DFT results

| Formula | Symmetry | Case | Functional | Result |
|---|---|---|---|---|
| Rb2ThF6 | No. 189 | lattice fixed to that of K2ThF6 | r²SCAN | shear modulus (VRH average) 25.58 GPa; Young's modulus (Voigt–Reuss–Hill average) 69.03 GPa; elastic tensor component C11 103.8 GPa; elastic tensor component C12 68.33 GPa; elastic tensor component C13 47.24 GPa |
| Fe7Co | No. 229 | biaxial ε∥ = +2%, (001) plane | AM05 | total magnetic moment per atom 2.3 μB/atom |
| Cs2InAlCl6 | Fm-3m | - | LDA | shear modulus (VRH average) 11.29 GPa; Young's modulus (Voigt–Reuss–Hill average) 30.02 GPa; elastic tensor component C11 60.84 GPa; elastic tensor component C12 13.68 GPa; elastic tensor component C44 6.55 GPa |
| GaAl3N4 | Pm | +1% biaxial strain in the (010) plane | r²SCAN | lowest q = 0 optical phonon frequency ν_opt (minus sign if imaginary) 179.5 cm-1; mean electronic dielectric constant ε∞ 4.505; isotropically averaged refractive index n(λ → ∞) 2.123 |